Computed values

Interstitial O in HfO2 (Pca21) (charge -1, spin 1/2, about C1 symmetry, nucleus: Hf with 7 O at 2.05 to 2.21 Å, 2.07 Å from the atom with the most spin) was studied in r2SCAN on HSE06 geometries (remark: this charge is never the stable one; the electron may be partly the host's own; the isotropic part lacks core polarization), where its isotropic ¹⁷⁷Hf hyperfine coupling a equals -11.1 MHz and its axial ¹⁷⁷Hf hyperfine coupling b (A∥ = a + 2b) equals -0.43 MHz.